Calculations on a Ga atom (bonded to 4 O at 1.83 to 1.90 Å) (the higher in coupling of 2 such) in amorphous InGaZnO4 of low density (4.75 g/cm³) (defect-free, quenched sample 3) with r²SCAN (remark: such values missed their lab check; a learned potential made the glass; the sign means little, as η is near 1) yield a gallium-71 quadrupolar coupling C_Q of -17.6 MHz and a η_Q of 0.95.